Computed values

Q: What does r2SCAN+rVV10 give for Rb6GeBr8 [No. 148]?
A: The distance to the next valence band is 0.55 eV.

Task: estimate the r2SCAN+U result for AgCu3F7 [No. 12].
Answer: field gradient Vzz (Ag) 8.88 ×10²¹ V/m² and field gradient's asymmetry (Ag) 0.48

Task: estimate the r²SCAN result for MgRh3Ir2 [No. 12].
Answer: states at the Fermi level 0.93 per eV per atom

Q: What does r²SCAN give for La2Pd2Sn [No. 127]?
A: The field gradient Vzz (La) is -3.47 ×10²¹ V/m², the field gradient's asymmetry (La) is 0.19, the quadrupole coupling size (La) is 17.3 MHz, the highest NQR line (La) is 3.69 MHz, the field gradient Vzz (Pd) is 14.3 ×10²¹ V/m² and the field gradient's asymmetry (Pd) is 0.32.

Task: estimate the r²SCAN result for Ca2MgIr2 [No. 71].
Answer: mean Bader charge (Ca) 1.33 e, mean Bader charge (Mg) 1.43 e and mean Bader charge (Ir) -2.05 e

Q: What does r2SCAN+U shifted to the HSE06 gap give for K2Be3Mn2F12 [No. 198]?
A: The onset of direct absorption at 10 per μm is 9.53 eV, the direct absorption at 589 nm is 0.00 per μm and the efficiency of an ideal solar cell 0.5 μm thick by direct absorption is 0.0 %.

Q: What does r²SCAN give for Mn2Ni9Al [No. 123] (remark: metallic, and in good metals electrons carry most of the heat)?
A: The bulk over shear modulus is 1.94, the longitudinal sound speed is 6.23 km/s, the transverse sound speed is 3.45 km/s, the mean sound speed is 3.84 km/s, the Debye temperature is 513 K and the minimum lattice thermal conductivity is 1.5 W/(m K).

Q: What does r²SCAN give for Fr3IrH6 [Fm-3m]?
A: The electron density of states mass is 1.2 m_e, the effective density of conduction states at 300 K is 3.4e+19 per cm³, the distance to the next conduction band is 0.00 eV, the hole mass is 17 m_e, the hole density of states mass is 23 m_e and the effective density of valence states at 300 K is 2.8e+21 per cm³.

Task: estimate the r²SCAN result for La3ScIn12 [No. 123].
Answer: electrons per atom (filled shells, La 5d) 2.5, band centre from the Fermi level (filled shells, La 5d) -2.09 eV, electrons per atom (filled shells, La 4f) 0.1, band centre from the Fermi level (filled shells, La 4f) -1.13 eV, electrons per atom (filled shells, Sc 3d) 1.9 and band centre from the Fermi level (filled shells, Sc 3d) -1.55 eV

Q: What does r²SCAN give for Sc2MgRu [No. 123]?
A: The nearest neighbours (Sc–Ru) is 2.75 Å and the nearest neighbours (Mg–Mg) is 3.24 Å.

Task: estimate the r²SCAN result for LaAuZn2 [No. 63].
Answer: formation energy -0.58 eV per atom

Q: What does r2SCAN+rVV10 give for Ni2MnS6 [C2/m]?
A: The mean Bader charge (Ni) is 0.75 e, the mean Bader charge (Mn) is 1.33 e and the mean Bader charge (S) is -0.47 e.

Task: estimate the r2SCAN+rVV10 result for FrMnSe2 [C2/c].
Answer: hole mass (along c) 0.85 m_e, hole mass (along b) 3.9 m_e and hole mass (normal to the bc plane) 5.5 m_e

Task: estimate the r²SCAN result for LaY5Al6 [No. 71].
Answer: electrons per atom (filled shells, Al 3p) 2.1 and band centre from the Fermi level (filled shells, Al 3p) -2.14 eV

Task: estimate the r2SCAN+rVV10 result for C6H16Br4Cu2N2 [No. 14].
Answer: formation energy -0.30 eV per atom

Task: estimate the r²SCAN result for CsIrCl6 [No. 166].
Answer: Curie temperature 165 K, mean field temperature 215 K, Curie Weiss temperature 215 K and magnon bandwidth 78 meV